Computed values

According to r²SCAN, with faces that a learned potential relaxed and DFT didn't, LaMnSi (P4/nmm, #129) has an E_f (5 nm NP, from slabs relaxed by MLIP, not DFT) of -0.406 eV/atom.

According to r²SCAN, with faces that a learned potential relaxed and DFT didn't, SrGaSiH (P3m1) (face: (0 0 1)) has an E_f (5 nm NP, from slabs relaxed by MLIP, not DFT) of -0.365 eV/atom.